r²SCAN gives tetragonal La₂ScMg₃ in P4/mmm a TN of 29 K, a T_ord (mean field) of 44 K, a Curie–Weiss temperature of -3.6 K and a maximum magnon propagation speed of 23 km s⁻¹.